DFT results

We ran DFT (r2SCAN) on Zr4C3 [C2/m, monoclinic] and found that its elongation of the equilibrium shape is 1.15, its flatness of the equilibrium shape is 1.425, its share of the equilibrium shape on its main form of face is 30 %, its mean surface energy of the equilibrium shape is 1.90 J/m², its formation energy of a 5 nm particle is -0.573 eV per atom and its sphericity of the equilibrium shape is 0.88.
When CuAsTe [Pnma, orthorhombic] is calculated with r2SCAN+rVV10, the elongation of the equilibrium shape is 1.02, the flatness of the equilibrium shape is 1.028, the mean surface energy of the equilibrium shape is 0.53 J/m², the formation energy of a 5 nm particle is 0.055 eV per atom and the sphericity of the equilibrium shape is 0.94.
We ran r2SCAN+rVV10 on La2Ni2Te [P-6m2, hexagonal] and found that its elongation of the equilibrium shape is 1, its flatness of the equilibrium shape is 1.107, its mean surface energy of the equilibrium shape is 0.99 J/m², its formation energy of a 5 nm particle is -0.651 eV per atom and its sphericity of the equilibrium shape is 0.95.
We ran DFT (r2SCAN) on ilmenite-type ZnGeO3 and found that its elongation of the equilibrium shape is 1, its flatness of the equilibrium shape is 1.94, its share of the equilibrium shape on its main form of face is 35 %, its mean surface energy of the equilibrium shape is 0.99 J/m², its formation energy of a 5 nm particle is -1.672 eV per atom and its sphericity of the equilibrium shape is 0.86.
We ran r2SCAN+rVV10 on Sr4CoNbO8 [Cmmm] and found that its elongation of the equilibrium shape is 1.02, its flatness of the equilibrium shape is 1.4, its share of the equilibrium shape on its main form of face is 39 %, its mean surface energy of the equilibrium shape is 1.25 J/m², its formation energy of a 5 nm particle is -2.781 eV per atom and its sphericity of the equilibrium shape is 0.89.
When V3Sb4 [C2/m, monoclinic] is calculated with r2SCAN+rVV10, the elongation of the equilibrium shape is 1.05, the flatness of the equilibrium shape is 1.09, the share of the equilibrium shape on its main form of face is 26 %, the mean surface energy of the equilibrium shape is 1.166 J/m², the formation energy of a 5 nm particle is -0.062 eV per atom and the sphericity of the equilibrium shape is 0.94.
When Y2ScN3 [P-3m1, trigonal] is calculated with DFT (r2SCAN), the elongation of the equilibrium shape is 1, the flatness of the equilibrium shape is 1.001, the share of the equilibrium shape on its main form of face is 100 %, the mean surface energy of the equilibrium shape is 1.13 J/m², the formation energy of a 5 nm particle is -1.839 eV per atom and the sphericity of the equilibrium shape is 0.81.
We ran DFT (r2SCAN) on Ga2IrO6 [Pnnm, orthorhombic] and found that its elongation of the equilibrium shape is 1.09, its flatness of the equilibrium shape is 1.447, its mean surface energy of the equilibrium shape is 0.70 J/m² and its formation energy of a 5 nm particle is -1.297 eV per atom.
When Ti5VC6 [C2/m, monoclinic] is calculated with DFT (r2SCAN), the elongation of the equilibrium shape is 1, the flatness of the equilibrium shape is 1, the mean surface energy of the equilibrium shape is 1.634 J/m², the formation energy of a 5 nm particle is -0.761 eV per atom and the sphericity of the equilibrium shape is 0.81.
We ran DFT (r2SCAN) on Sc3Hf2N4 [C2/m, monoclinic] and found that its elongation of the equilibrium shape is 1.12, its flatness of the equilibrium shape is 1.01, its share of the equilibrium shape on its main form of face is 66 %, its mean surface energy of the equilibrium shape is 1.54 J/m², its formation energy of a 5 nm particle is -1.687 eV per atom and its sphericity of the equilibrium shape is 0.81.
We ran DFT (r2SCAN) on Sc3Ge7 [Cmmm] and found that its elongation of the equilibrium shape is 1.05, its flatness of the equilibrium shape is 1.01, its share of the equilibrium shape on its main form of face is 23 %, its mean surface energy of the equilibrium shape is 0.856 J/m², its formation energy of a 5 nm particle is -0.330 eV per atom and its sphericity of the equilibrium shape is 0.94.
When LaAl12O19 [P63mc] is calculated with DFT (r2SCAN), the elongation of the equilibrium shape is 1, the flatness of the equilibrium shape is 1.63, the share of the equilibrium shape on its main form of face is 53 %, the mean surface energy of the equilibrium shape is 0.841 J/m² and the formation energy of a 5 nm particle is -3.183 eV per atom.
When Ti3VC4 [Cmmm, orthorhombic] is calculated with DFT (r2SCAN), the elongation of the equilibrium shape is 1.05, the flatness of the equilibrium shape is 1.001, the mean surface energy of the equilibrium shape is 1.58 J/m², the formation energy of a 5 nm particle is -0.729 eV per atom and the sphericity of the equilibrium shape is 0.81.
We ran DFT (r2SCAN) on Ta2Si [I4/mcm] and found that its elongation of the equilibrium shape is 1, its flatness of the equilibrium shape is 1.1, its mean surface energy of the equilibrium shape is 2.75 J/m², its formation energy of a 5 nm particle is -0.270 eV per atom, its sphericity of the equilibrium shape is 0.97 and its share of the equilibrium shape on {001} is 2 %.
We ran DFT (r2SCAN) on HfZr7 [Immm] and found that its elongation of the equilibrium shape is 1, its flatness of the equilibrium shape is 1.054, its share of the equilibrium shape on its main form of face is 21 %, its mean surface energy of the equilibrium shape is 1.79 J/m², its formation energy of a 5 nm particle is 0.349 eV per atom and its sphericity of the equilibrium shape is 0.96.
When Fe3Co [P4/mmm] is calculated with DFT (r2SCAN), the elongation of the equilibrium shape is 1.003, the flatness of the equilibrium shape is 1, the mean surface energy of the equilibrium shape is 2.75 J/m², the formation energy of a 5 nm particle is 0.115 eV per atom and the sphericity of the equilibrium shape is 0.98.